## triclinic C6H24Cl6N3Sb (P-1)
r²SCAN+rVV10 results
mean Bader basin volume V_Bader of N: 12.5 Å³
mean Bader basin volume V_Bader of H: 5.3 Å³
mean Bader basin volume V_Bader of Sb: 20.6 Å³
mean Bader basin volume V_Bader of C: 9.3 Å³
mean Bader basin volume V_Bader of Cl: 32.6 Å³

## tetragonal erbium nickel silicide (ErNi2Si2) (I4/mmm)
DFT (r2SCAN) results
g(E_F): 0.60 per eV per atom

## Ag2ScTi2S6 (P-31m)
DFT (r2SCAN) results
occupation n_4d per Ag atom: 9.8
Ag 4d-band center vs. E_F (occupied states): -4.27 eV
occupation n_3d per Sc atom: 1.7
occupation n_3d per Ti atom: 2.6
Ti 3d-band center vs. E_F (occupied states): -3.58 eV
occupation n_3p per S atom: 4.8

## LiGd2RhO6 (P21/c)
DFT (r2SCAN) results
Rh–O nearest-neighbor distance: 1.93 Å
Li–O nearest-neighbor distance: 2.01 Å
Gd–O nearest-neighbor distance: 2.27 Å

## tetragonal lanthanum cobalt chloride (La6CoCl11) (P4_2/n)
r²SCAN+rVV10 results
⟨q_Bader⟩(La): 1.73 e
⟨q_Bader⟩(Co): -1.95 e
⟨q_Bader⟩(Cl): -0.77 e

## orthorhombic intermetallic Sr3Au9In2 (Immm)
DFT (r2SCAN) results
11 component of the elastic stiffness tensor in Voigt notation: 108 GPa
12 component of the elastic stiffness tensor in Voigt notation: 88.2 GPa
13 component of the elastic stiffness tensor in Voigt notation: 54.1 GPa
22 component of the elastic stiffness tensor in Voigt notation: 96.5 GPa
23 component of the elastic stiffness tensor in Voigt notation: 62.1 GPa
33 component of the elastic stiffness tensor in Voigt notation: 99.6 GPa

## orthorhombic intermetallic Ti8CoGa2 (Immm)
DFT (r2SCAN) results
net spin moment: 0.0 μ_B/atom

## orthorhombic Ag1 Bi2 S5 Sb1 (Cmc2_1)
r²SCAN+rVV10 results
effective mass of electrons: 0.30 m_e